DFT results

## monoclinic gallia, Mo dopant on a Ga site, fourfold-coordinated Ga site, charge +1, 2 unpaired electrons, without scattering by free carriers, 1×10²⁰ defects per cm³
r2SCAN + T-matrix and Boltzmann transport results
remark: this method missed its lab check on dopants that give free carriers; leaves out scattering by the defect's spin or reorientation; the longest shear waves are probably too slow
average phonon-defect scattering rate at 1 THz due to the mass difference only: 0.012 ns⁻¹

## zincite (zinc monoxide), Sr dopant on a Zn site, N_defect = 1E+20 cm-3, zero defect charge
HSE06 (partly with r2SCAN force constants) + T-matrix and Boltzmann transport results
remark: the same calculation in r2SCAN missed its lab check; the longest shear waves are probably too slow
average phonon-defect scattering rate at 0.5 THz due to the mass difference only: 0.0013 ns⁻¹
average phonon-defect scattering rate at 1 THz due to the mass difference only: 0.020 ns⁻¹

## cubic boron monoarsenide (No. 216), Cl dopant on an As site, q = +2, n_def = 1 × 10²⁰ cm⁻³, no scattering by free carriers
HSE06 (partly with r2SCAN force constants) + T-matrix and Boltzmann transport results
remark: the same calculation in r2SCAN missed its lab check on dopants that give free carriers; from a small supercell, whose images affect the defect strongly; rough, as an atom is too loosely held to be harmonic
average phonon-defect scattering rate at 1.5 THz due to the mass difference only: 0.057 ns⁻¹
average phonon-defect scattering rate at 2 THz due to the mass difference only: 0.18 ns⁻¹
average phonon-defect scattering rate at 3 THz due to the mass difference only: 0.96 ns⁻¹
average phonon-defect scattering rate at 4 THz due to the mass difference only: 3.7 ns⁻¹
average phonon-defect scattering rate at 6 THz due to the mass difference only: 27 ns⁻¹
average phonon-defect scattering rate at 8 THz due to the mass difference only: 47 ns⁻¹

## wurtzite aluminium nitride, Zr dopant on an Al site, defect charge -1, spin moment 2 μ_B, concentration 1·10²⁰ cm⁻³, neglecting scattering by free electrons and holes
HSE06 (partly with r2SCAN force constants) + T-matrix and Boltzmann transport results
remark: the same calculation in r2SCAN missed its lab check on dopants that give free carriers; leaves out scattering by the defect's spin or reorientation; from a small supercell, whose images affect the defect strongly
average phonon-defect scattering rate at 2 THz due to the mass difference only: 0.84 ns⁻¹
average phonon-defect scattering rate at 3 THz due to the mass difference only: 6.2 ns⁻¹
average phonon-defect scattering rate at 4 THz due to the mass difference only: 40 ns⁻¹
average phonon-defect scattering rate at 6 THz due to the mass difference only: 190 ns⁻¹
average phonon-defect scattering rate at 8 THz due to the mass difference only: 60 ns⁻¹
average phonon-defect scattering rate at 12 THz due to the mass difference only: 63 ns⁻¹

## bixbyite indium sesquioxide (No. 206), Co dopant on an In site, In site of S₆ symmetry, charge state +1, 1 unpaired electrons, carrier scattering excluded, 1×10^20 cm^-3 defects
HSE06 (partly with r2SCAN force constants) + T-matrix and Boltzmann transport results
remark: the same calculation in r2SCAN missed its lab check on dopants that give free carriers; leaves out scattering by the defect's spin or reorientation; the change in the bonds probably reaches beyond the atoms calculated
average phonon-defect scattering rate at 0.5 THz due to the mass difference only: 0.0034 ns⁻¹
average phonon-defect scattering rate at 1 THz due to the mass difference only: 0.053 ns⁻¹
average phonon-defect scattering rate at 1.5 THz due to the mass difference only: 0.27 ns⁻¹
average phonon-defect scattering rate at 2 THz due to the mass difference only: 0.90 ns⁻¹
average phonon-defect scattering rate at 3 THz due to the mass difference only: 9.0 ns⁻¹
average phonon-defect scattering rate at 4 THz due to the mass difference only: 21 ns⁻¹

## 4H-carborundum (No. 186), Ag dopant on a Si site, hexagonal Si position in the 4H lattice, charge q = -1, 2 unpaired e⁻, free-carrier scattering omitted, defects at 1E20/cm3
HSE06 (partly with r2SCAN force constants) + T-matrix and Boltzmann transport results
remark: the same calculation in r2SCAN missed its lab check on dopants that give free carriers; leaves out scattering by the defect's spin or reorientation; rough, as its electronic state depends on the k-points; the force constants are rough
average phonon-defect scattering rate at 2 THz due to the mass difference only: 0.72 ns⁻¹
average phonon-defect scattering rate at 3 THz due to the mass difference only: 5.3 ns⁻¹
average phonon-defect scattering rate at 4 THz due to the mass difference only: 33 ns⁻¹
average phonon-defect scattering rate at 6 THz due to the mass difference only: 360 ns⁻¹
average phonon-defect scattering rate at 8 THz due to the mass difference only: 85 ns⁻¹
average phonon-defect scattering rate at 12 THz due to the mass difference only: 64 ns⁻¹